First-principles data

compound; space group; case; method; remark; result
gaseous Ru(allyl)Br(CO)2⁻; -; doublet, anion of: (allyl)bromodicarbonylruthenium; ωB97X-D3(BJ); -; zero-point energy 2.405 eV
C adatom overlayer on N/Ti-terminated TiN(100); -; surface cell area 1.07 nm²; optB88-vdW//rev-vdW-DF2; not checked against measurements; "mean formation energy per adsorbate (0.9 per nm², against CH4(g) and H2(g)) 3.16 eV; mean formation energy per adsorbate (3.7 per nm², against CH4(g) and H2(g)) 3.22 eV"
solid Fe(C6H5O)(C5H5) (C6H5O has SMILES [O-]C=C1C=CC=C1); -; molecular crystal, space group P212121, 4 formula units per primitive cell; rev-vdW-DF2; "this method missed its lab check on differences between like compounds; melting and decomposition are ignored; this method overstates metal-organics' vapor pressures, on average over tenfold; this functional's sublimation energies depend on the pseudopotentials"; "log10 of the vapor pressure in Pa (25 °C) -0.5; log10 of the vapor pressure in Pa (75 °C) 1.8; log10 of the vapor pressure in Pa (125 °C) 3.6; sublimation temperature at a vapor pressure of 1 Torr 356 K"
reaction Mo(CH2CHCH2)Cp(CO)* → MoCp(CO)* + CH2CHCH2* on Mo(110); -; -; harmonic transition-state theory on rev-vdW-DF2; this method missed its lab check on barriers; "log10 of the forward rate constant in s⁻¹ (200 °C) 10.3; log10 of the forward rate constant in s⁻¹ (300 °C) 10.8; log10 of the forward rate constant in s⁻¹ (400 °C) 11.1"
the reaction CHCHC* → C2H2* + C* on Mo/N-terminated β-Mo2N(001); -; -; r²SCAN+rVV10//rev-vdW-DF2; not checked against measurements; reaction energy (each species adsorbed separately) -1.07 eV
nitrided SiO2 film on a 4H-SiC(11-20) substrate; -; "Si atom (bonded to 1 O at 1.62 Å, 1 N at 1.75 Å and 2 C at 1.87 Å; 0.7 Å into the 4H-SiC from the interface) in a stack"; HSE06 hybrid DFT; one small model of the interface; intrinsic-atomic-orbital (IAO) charge of Si (ground state) 1.42 e
Hf0.5Zr0.5O2:Sm (Pca2₁, 6.25% cation-site substitution, 1.56% of O sites vacant for charge balance); -; fully relaxed at zero stress, one Hf15Zr15Sm2O63 special quasirandom structure, uniform switching path that exchanges the polar and spacer layers; DFT (PBEsol); "the same calculation in r2SCAN+rVV10 missed its lab check; real films switch at far lower fields"; "intrinsic coercive field from the path's steepest slope (forward) 10.4 MV/cm; intrinsic coercive field from the path's steepest slope (backward) 7.0 MV/cm"
layered hexagonal Al0.67Sc0.33N with Ti donors on 6.25% of the cation sublattice and compensating metal-site vacancies on 2.08% of it, flat layers imposed; -; fully relaxed, single Al28Sc16Ti3N48 SQS; r²SCAN+rVV10; the same calculation in HSE06 missed its lab check; theoretical band gap (counting any defect levels) 1.55 eV
w-ZnO with a 180° domain wall on (21-30); -; IDB* inversion domain boundary, kinks every 2½ unit cells, wall step by motion of these kinks, biaxial strain of -3% normal to the c axis; r²SCAN+rVV10; this method missed its lab check; expansion across the wall 10 pm
aqueous V-O scission with F⁻ as the etching species (VO(OH)2-OVO(OH)2 cluster for V2O5); -; microsolvated by 3 extra waters, 1 mol/L etchant, metal binds the entering ligand first; r²SCAN-D4/SMD//B3LYP-D4; "this method missed its lab check; the metal has fewer neighbors than in many solids, so may react far more easily than its film; the metal may hold too few waters; ωB97M-V's barriers on metals are below measured ones; forms with a further bridge, which can be much lower, were left out"; "Gibbs energy barrier at 25 °C (largest rise from the reactants or any minimum reached first) 47.0 kJ/mol; log10 of the Eyring rate per bond in s⁻¹ (25 °C, 1 mol/L of etchant) 4.6"
c-boron nitride; -; substitutional aluminum on the boron site (Al_{B}), chemical potentials referenced to the elemental phases; r²SCAN with HSE06 band edges; not checked against measurements; "formation energy with Fermi level in mid gap 2.34 eV; most stable charge with Fermi level in mid gap 0.00 e"
zinc-blende ZnSe; F-43m; As on Se's site; r2SCAN meta-GGA; -; "unpaired electrons (charge 0) 1; unpaired electrons (charge -1) 0.0"